{"formula": "HfTiSi", "sg": "Pnma", "case": "(010) surface, 5.5 Å film", "xc": "r2SCAN meta-GGA", "E_vac − EF [eV]": 3.53}